Simulation summary

Compound & Space group & Case & Functional & Result \\
\hline
wurtzite AlN & P63mc & Hf on Al's site next to O on N's site, charge +1, spin 1/2, about C1 symmetry & DD-PBE0 on HSE06 geometries & total net spin on aluminum atoms 0.32 electrons; total net spin on hafnium atoms 0.34 electrons; total net spin on nitrogen atoms 0.24 electrons; total net spin on oxygen atoms 0.09 electrons \\
α-Al2O3 & R-3c & N on O's site next to interstitial Cu, charge +3, spin 3/2, about C1 symmetry & HSE06 & total net spin on aluminum atoms 0.02 electrons; total net spin on copper atoms 0.94 electrons; total net spin on nitrogen atoms 1.06 electrons; total net spin on oxygen atoms 0.97 electrons \\